First-principles data

Formula & System & Method & Remark & Harmonic wavenumber [cm^-1] \\
\hline
(101)-oriented alpha-cristobalite SiO$_{2}$ with 4.9 Q3 Si-OH surface sites per nm² & band of the Si-O stretch of OH bonded to Si (mixed with the motion of the slab's own bonds; the lower in wavenumber of 2 such; one mode per cell) at the reacting site after the step O-SiMe3* + HfCl4 → O-HfCl3* + SiMe3Cl (earlier: SiMe3(NMe2) binds at O-H and loses NMe2 as HNMe2), slab model with a cell area of 1.6 nm² & rev-vdW-DF2 & such values missed their lab check in r2SCAN+rVV10; the product may have lower forms & 903 \\